First-principles data

At the DFT-HSE06 level, RbClF (space group I4/mmm, No. 139) shows an average volume per atom of 25.7 Å³/atom.
According to DFT-PBEsol, KLaZrSnO6 (space group I-4) (-1% biaxial strain in the (110) plane) has an average volume per atom of 13.3 Å³/atom.
At the DFT-HSE06 level, SrCaMgPAs (space group Cmc21) (+3.6% biaxial strain in the (100) plane) shows an average volume per atom of 27.4 Å³/atom.
At the DFT-PBEsol level, Ni₂GeSi (space group P4/nmm, No. 129) ((001) in-plane biaxial strain of +3%) shows an average volume per atom of 12.5 Å³/atom.
At the DFT-PBEsol level, Zr2WGe2 (space group P4/mbm) shows an average volume per atom of 17.4 Å³/atom.
According to SevenNet-0 (machine-learned potential), Au₂HgSiSTe₃ (space group Cm, No. 8) has an average volume per atom of 29.2 Å³/atom.
According to DFT (LDA), Co₂NiGa (space group P4/mmm, No. 123) has an average volume per atom of 10.8 Å³/atom.
At the DFT-HSE06 level, CsNa₂NbO₄ (space group I4̄2m, No. 121) shows an average volume per atom of 18.2 Å³/atom.
At the MACE-MPA-0 (machine-learned potential) level, Sr₂Ag₂Bi₂Se₃S₃ (space group Pm, No. 6) shows an average volume per atom of 27.1 Å³/atom.
At the MACE-MPA-0 (machine-learned potential) level, Mg₄ZnCdSe₆ (space group C2, No. 5) shows an average volume per atom of 21.1 Å³/atom.
According to SOGGA, Lu₂NBi (space group P4/nmm, No. 129) (under an applied pressure of 8 GPa) has an average volume per atom of 19.4 Å³/atom.
At the MACE-MPA-0 (machine-learned potential) level, TcPdO4 (space group P21/c) (-1.5% biaxial strain in the (001) plane) shows an average volume per atom of 11.3 Å³/atom.